First-principles data

G0W0@ωB97X-D3(BJ)//ωB97X-D3(BJ) gives gaseous CHClI (name: chloroiodomethyl radical) (remark: not checked against measurements) a binding energy of occupied level 13 (counted from the highest, with levels of like energy grouped) of 23.0 eV and a binding energy of occupied level 14 (counted from the highest, with levels of like energy grouped) of 27.3 eV.

G0W0@ωB97X-D3(BJ)//ωB97X-D3(BJ) predicts that gaseous SbOF2 (name: difluorooxoantimony) (remark: not checked against measurements) has a binding energy of occupied level 13 (counted from the highest, with levels of like energy grouped) of 19.7 eV, a binding energy of occupied level 14 (counted from the highest, with levels of like energy grouped) of 29.1 eV, a binding energy of occupied level 15 (counted from the highest, with levels of like energy grouped) of 31.2 eV and a binding energy of occupied level 16 (counted from the highest, with levels of like energy grouped) of 36.5 eV.

G0W0@ωB97X-D3(BJ)//ωB97X-D3(BJ) gives gaseous WCl5(OH) (name: pentachloro(hydroxo)tungsten) (remark: not checked against measurements) a binding energy of occupied level 13 (counted from the highest, with levels of like energy grouped) of 19.2 eV, a binding energy of occupied level 14 (counted from the highest, with levels of like energy grouped) of 25.0 eV, a binding energy of occupied level 15 (counted from the highest, with levels of like energy grouped) of 25.8 eV and a binding energy of occupied level 16 (counted from the highest, with levels of like energy grouped) of 32.1 eV.

G0W0@ωB97X-D3(BJ)//ωB97X-D3(BJ) predicts that gaseous TiCl4(PMe3) (name: tetrachloro(trimethylphosphine)titanium) (remark: not checked against measurements) has a binding energy of occupied level 13 (counted from the highest, with levels of like energy grouped) of 18.6 eV, a binding energy of occupied level 14 (counted from the highest, with levels of like energy grouped) of 23.3 eV, a binding energy of occupied level 15 (counted from the highest, with levels of like energy grouped) of 23.8 eV, a binding energy of occupied level 16 (counted from the highest, with levels of like energy grouped) of 24.3 eV, a binding energy of occupied level 17 (counted from the highest, with levels of like energy grouped) of 24.7 eV and a binding energy of occupied level 18 (counted from the highest, with levels of like energy grouped) of 25.1 eV.

G0W0@ωB97X-D3(BJ)//ωB97X-D3(BJ) predicts that gaseous MoCl5(OH) (name: pentachloro(hydroxo)molybdenum) (remark: not checked against measurements) has a binding energy of occupied level 13 (counted from the highest, with levels of like energy grouped) of 15.4 eV, a binding energy of occupied level 14 (counted from the highest, with levels of like energy grouped) of 19.0 eV, a binding energy of occupied level 15 (counted from the highest, with levels of like energy grouped) of 24.7 eV, a binding energy of occupied level 16 (counted from the highest, with levels of like energy grouped) of 25.1 eV, a binding energy of occupied level 17 (counted from the highest, with levels of like energy grouped) of 25.6 eV and a binding energy of occupied level 18 (counted from the highest, with levels of like energy grouped) of 32.0 eV.

G0W0@ωB97X-D3(BJ)//ωB97X-D3(BJ) predicts that gaseous BMe2(OPh) (name: dimethyl(phenoxy)borane) has a binding energy of occupied level 13 (counted from the highest, with levels of like energy grouped) of 15.6 eV, a binding energy of occupied level 14 (counted from the highest, with levels of like energy grouped) of 16.8 eV, a binding energy of occupied level 15 (counted from the highest, with levels of like energy grouped) of 18.1 eV, a binding energy of occupied level 16 (counted from the highest, with levels of like energy grouped) of 19.9 eV and a binding energy of occupied level 17 (counted from the highest, with levels of like energy grouped) of 20.0 eV.

G0W0@ωB97X-D3(BJ)//ωB97X-D3(BJ) predicts that gaseous BMe(PH3) (name: methyl(phosphine)boron) (remark: not checked against measurements; a ground state's spin is unsure) has a binding energy of occupied level 13 (counted from the highest, with levels of like energy grouped) of 22.3 eV.

G0W0@ωB97X-D3(BJ)//ωB97X-D3(BJ) gives gaseous BCl3(py) (name: trichloro(pyridine)boron) a binding energy of occupied level 13 (counted from the highest, with levels of like energy grouped) of 17.2 eV, a binding energy of occupied level 14 (counted from the highest, with levels of like energy grouped) of 17.7 eV, a binding energy of occupied level 15 (counted from the highest, with levels of like energy grouped) of 17.8 eV and a binding energy of occupied level 16 (counted from the highest, with levels of like energy grouped) of 19.6 eV.